Calculated properties

| Compound | System | Method | Remark | Result |
|---|---|---|---|---|
| 4H-SiC (space group P6₃mc) in which Ge replaces 6.25% of the C atoms (3.0×10²¹ cm⁻³) | periodic array of neutral dopants, site beside 4 Si (hexagonal), at the undoped r2SCAN lattice, site symmetry 3m | r2SCAN | not checked against measurements; another form is close in energy, and other methods may prefer it | average bond length around Ge 2.118 Å; shortest nearest-neighbour bond length at the germanium atom 2.108 Å; max. Ge NN distance 2.149 Å; Ge displacement from the substitutional site 0.04 Å; mean undoped-host bond length at the substitution site 1.886 Å; mean stress-free linear lattice strain 1.790 % |
| Ge-substituted InP (F-43m, 3.12% Ge occupancy on the In site, 6.1×10²⁰ cm⁻³) | periodically repeated neutral dopants, r2SCAN+rVV10 lattice constants of the pristine host, site symmetry -43m | r2SCAN | not checked against measurements | average bond length around Ge 2.439 Å; Ge displacement from the substitutional site 0.00 Å; mean undoped-host bond length at the substitution site 2.549 Å |
| SiC (polytype 3C, space group F-43m, dopant Ge, C-site dopant occupancy 3.12%, concentration 1.5×10²¹ cm⁻³) | periodic dopant array, charge state q = 0, cell fixed to the undoped r2SCAN lattice, local symmetry -43m | r2SCAN | not checked against measurements | average bond length around Ge 2.157 Å; Ge displacement from the substitutional site 0.00 Å; mean undoped-host bond length at the substitution site 1.887 Å |
| Ge-substituted InP (F-43m, 3.12% Ge occupancy on the P site, 6.1×10²⁰ cm⁻³) | periodically repeated neutral dopants, r2SCAN+rVV10 lattice constants of the pristine host, site symmetry -43m | r2SCAN | not checked against measurements | average bond length around Ge 2.573 Å; Ge displacement from the substitutional site 0.00 Å; mean undoped-host bond length at the substitution site 2.549 Å |